Calculated properties

Cs2Pb2ICl3Br2 [Fmmm] by SevenNet-0 (machine-learned potential) → G_VRH 7.30 GPa, modulus of elasticity (Hill average) 19.56 GPa, maximum zone-centre phonon frequency ω_max of the modelled cell 228.3 cm-1
PbPTe3, two-dimensional (2D) nanosheet by r²SCAN → E_vac − E_VBM 5.39 eV
monoclinic TaNbP2 [C2] by PET-OMat-S (machine-learned potential) → ΔHf -0.95 eV atom⁻¹
SrGa2Al2 [Imm2], (010) surface, 6.7 Å film by GGA-PBE (remark: doubtful: it includes the strain energy of another functional's geometry) → specific surface energy 0.78 J/m2
monoclinic PbSnO2Cl2 [Pc], two-dimensional (2D) nanosheet, 1L by rev-vdW-DF2 → E_vac − E_VBM 7.14 eV
Al6Te2SSe3, two-dimensional (2D) nanosheet by GGA-PBEsol → ⟨dNN⟩ 2.444 Å, height difference Δz between the highest and lowest atoms 5.150 Å, a-axis length 6.580 Å, average distance between Te and its 3 nearest neighbours 2.647 Å, average distance between S and its 3 nearest neighbours 2.303 Å
(110) CsCl-type MgLi surface, 4.8 Å thick film by MEAM (force field) → specific surface energy 0.52 J/m2
(11-20) wurtzite MgO surface, 8.3 Å thick film by GGA-PBEsol → electron affinity 2.58 eV; vs lab value: MgO (Fm-3m): electron affinity = 0.85 eV